Calculated properties

Formula & Space group & System & Method & Remark & Overall reaction energy per atom removed [eV] \\
\hline
CoCl2(10-14) & - & reaction Co* + 2 Cl* + 2 HCOOH(g) → Co vacancy + Co(HCOO)2(g) + 2 HCl(g) at a top Co atom (originally bonded to 5 Cl), 1.49 nm² cell & RPBE//r2SCAN+rVV10 & r2SCAN+rVV10 missed its lab check on which materials etch; its electronic state is in doubt & 1.60 \\
ZrF₄ (β polymorph), (100) surface & - & reaction Zr* + 4 F* + 3 Si(CH3)3(OCH3)(g) → Zr vacancy + ZrF(OCH3)3(g) + 3 SiF(CH3)3(g) at a top Zr atom (originally bonded to 6 F), 1.54 nm² cell & HSE06-D3(BJ)//r2SCAN+rVV10 & r2SCAN+rVV10 missed its lab check on which materials etch & 2.78 \\
bare α-Al2O3(0001) & - & reaction Al* + 3 HCl(g) + TMEDA(g) → Al vacancy holding 3 H + AlCl3(TMEDA)(g) (TMEDA = tetramethylethylenediamine) at a top Al atom (originally bonded to 3 O), 1.37 nm² cell & ωB97M-V//r2SCAN+rVV10 & not checked against measurements & -3.19 \\
HfF₄ in amorphous form & - & reaction Hf* + 4 F* + 2 CH3OH(g) → Hf vacancy + HfF2(OCH3)2(g) + 2 HF(g) at a top Hf atom (originally bonded to 6 F), 1.39 nm² cell & RPBE//r2SCAN+rVV10 & r2SCAN+rVV10 missed its lab check on which materials etch; one site of one small amorphous model & 1.62 \\
LaF₃(0001) facet & - & reaction La* + 3 F* + H2(g) → La vacancy + LaHF2(g) + HF(g) at a top La atom (originally bonded to 9 F), 1.33 nm² cell & r2SCAN+rVV10 & this method missed its lab check on which materials etch & 8.81 \\
Cl-terminated (1̄11) surface of monoclinic HfO₂ with 9.2 Cl atoms per nm² & - & reaction Hf* + 4 Cl* + 2 C2H6(g) → Hf vacancy + HfCl2(C2H5)2(g) + 2 HCl(g) at a top Hf atom (originally bonded to 4 O and 3 Cl), 1.31 nm² cell & ωB97M-V//r2SCAN+rVV10 & r2SCAN+rVV10 missed its lab check on which materials etch; includes the strain of a crowded layer; may include a rearrangement of the surface & 6.10 \\
bulk AlF3 & R-3c & etch reaction AlF3(s) + 2 Hhfac(g) → AlF(hfac)2(g) + 2 HF(g) & rev-vdW-DF2//r2SCAN+rVV10 & only r2SCAN+rVV10 has a lab check's verdict & 2.00 \\
surface-fluorinated monoclinic HfO₂(1̄11) (F coverage: 18.3 atoms/nm²) & - & reaction Hf* + 4 F* + 3 SiCl4(g) → Hf vacancy + HfFCl3(g) + 3 SiFCl3(g) at a top Hf atom (originally bonded to already come out onto the surface, 6.3 Å from its site, and has 6 F), in a rebuilt form of the surface, 1.31 nm² cell & ωB97M-V//r2SCAN+rVV10 & r2SCAN+rVV10 missed its lab check on which materials etch; the surface has many rebuilt forms, and lower ones may exist; the surface is metastable, as it has a lower form & 1.94 \\
NiCl₂(101̄4) facet & - & reaction Ni* + 2 Cl* + 2 CH3CN(g) → Ni vacancy + NiCl2(CH3CN)2(g) at a top Ni atom (originally bonded to 5 Cl), 1.44 nm² cell & HSE06-D3(BJ)//r2SCAN+rVV10 & not checked against measurements; another spin state is close in energy & 1.66 \\
ZrF₄ (β polymorph), (1̄11) surface & - & reaction Zr* + 4 F* + TMEDA(g) → Zr vacancy + ZrF4(TMEDA)(g) (TMEDA = tetramethylethylenediamine) at a top Zr atom (originally bonded to 6 F), 1.80 nm² cell & HSE06-D3(BJ)//r2SCAN+rVV10 & not checked against measurements & 0.59 \\
bulk ScF3 & Pm-3m & etch reaction ScF3(s) + 2 HBr(g) → ScFBr2(g) + 2 HF(g) & ωB97M-V//r2SCAN+rVV10 & only r2SCAN+rVV10 has a lab check's verdict & 3.98 \\
(101̄0) surface of fluorinated wurtzite-type ZnO, 11.9 F atoms/nm² & - & reaction Zn* + 2 F* + 2 HI(g) → Zn vacancy + ZnI2(g) + 2 HF(g) at a top Zn atom (originally bonded to 4 F and 1 O), 1.34 nm² cell & ωB97M-V//r2SCAN+rVV10 & r2SCAN+rVV10 missed its lab check on which materials etch; the surface is metastable, as it has a lower form & 0.80 \\
ZnCl₂ in its bulk form & Pna21 & etch reaction ZnCl2(s) + 2 C2H6(g) → Zn(C2H5)2(g) + 2 HCl(g) & HSE06-D3(BJ)//r2SCAN+rVV10 & only r2SCAN+rVV10 has a lab check's verdict & 4.94 \\
surface-fluorinated β-Ga₂O₃(010), 11.6 F nm⁻² & - & reaction Ga* + 3 F* + 2 Hacac(g) → Ga vacancy + GaF(acac)2(g) + 2 HF(g) at a top Ga atom (originally bonded to 3 F and 2 O), 1.37 nm² cell & HSE06-D3(BJ)//r2SCAN+rVV10 & r2SCAN+rVV10 missed its lab check on which materials etch; the surface is metastable, as it has a lower form & 3.29 \\
MgCl₂ in its bulk form & R-3m & etch reaction MgCl2(s) + 2 HBr(g) → MgBr2(g) + 2 HCl(g) & r2SCAN+rVV10 & - & 2.52 \\
fluorinated bixbyite In₂O₃(111) with 3.4 F/nm² & - & reaction In* + 3 F* + H(Me2amd)(g) → In vacancy + InF2(Me2amd)(g) + HF(g) (Me2amd = N,N'-dimethylacetamidinate) at a top In atom (originally bonded to 3 O and 3 F), 1.78 nm² cell & HSE06-D3(BJ)//r2SCAN+rVV10 & r2SCAN+rVV10 missed its lab check on which materials etch & 5.36 \\
InF₃ in its bulk form & R-3c & etch reaction InF3(s) + 3 HCOOH(g) → In(HCOO)3(g) + 3 HF(g) & RPBE//r2SCAN+rVV10 & only r2SCAN+rVV10 has a lab check's verdict & 1.09 \\
YF₃(010) facet & - & reaction Y* + 3 F* + HI(g) → Y vacancy + YF2I(g) + HF(g) at a top Y atom (originally bonded to 8 F), 1.66 nm² cell & ωB97M-V//r2SCAN+rVV10 & r2SCAN+rVV10 missed its lab check on which materials etch & 6.67 \\
GaF₃(011̄2) at its fivefold site & - & reaction Ga* + 3 F* + 3 CH3OH(g) → Ga vacancy + Ga(OCH3)3(g) + 3 HF(g) at a top Ga atom (originally bonded to 5 F), 2.01 nm² cell & rev-vdW-DF2//r2SCAN+rVV10 & r2SCAN+rVV10 missed its lab check on which materials etch & 4.46 \\
(111) surface of iridium with one adatom & - & reaction Ir* + 2 HCl(g) + 3 CO(g) → IrCl2(CO)3(g) + H2(g) at the added Ir atom (originally bonded to 3 Ir), 1.59 nm² cell & r2SCAN+rVV10 & not checked against measurements & -3.64 \\